First-principles data

Within LDA, Cl3IK4Na4O2 (Amm2, No. 38) (remark: doubtful: it includes the strain energy of another functional's geometry) is found to have a ΔE_mix vs. I4/mmm K2Na2OI2 and I4/mmm K2Na2OCl2 of 10.49 meV/atom.
Within r2SCAN, a Ta2TiW3(100) slab (P2/m, No. 10) (5.6-Å-thick slab) (remark: doubtful: it includes the strain energy of another functional's geometry) is found to have a γ_surf of 3.32 J m⁻².